Calculated properties

[DFT-r2SCAN] CaCdS2 (P4/mmm): mean atomic volume = 21.7 Å^3/atom
[DFT-r2SCAN] rhombohedral Br1 Nb1 Se1 (#160): mean atomic volume = 24.2 Å^3/atom
[DFT-r2SCAN] YZrPt4 (Amm2): mean atomic volume = 17.7 Å^3/atom
[r²SCAN+rVV10] trigonal Be2 Cs1 O8 Tl1 V2 (#164): formation energy from the elements = -2.52 eV atom⁻¹
[DFT-r2SCAN] tetragonal Ca1 Rh2 Y1 (#123): mean atomic volume = 19.9 Å^3/atom
[r²SCAN+U] hexagonal F3 Tl1 V1 (#194): formation energy from the elements = -2.52 eV atom⁻¹
[HSEsol] monoclinic Ba1 Ge2 S5 (#8): net magnetic moment μ = 0.00 μB/atom
[r²SCAN+rVV10] orthorhombic Cu2 K1 Nb1 S4 (#40): mass density = 3.53 g/cc, signed distance to the hull of all other phases (positive above) = -10 meV atom⁻¹, cohesive energy (E_coh) = 4.51 eV atom⁻¹